{"compound": "β-yttrium pyrosilicate", "method": "r²SCAN", "K_0 [GPa]": 148, "experiment": "Y2Si2O7 (γ, P21/c): bulk modulus = 112 GPa (ceramic)"}
{"compound": "tetragonal TiMnSb", "space_group": "P4/nmm, no. 129", "method": "a learned potential, on a structure that the potential relaxed and DFT didn't", "V_MLIP (MLIP-relaxed geometry, not DFT-relaxed) [Å³ per atom]": 17.48, "ΔE_f with both energy and relaxation from an ML potential instead of DFT [eV per atom]": -0.350, "energy relative to competing phases from a machine-learning potential, on a geometry optimized with the potential but not with DFT [meV atom⁻¹]": 26}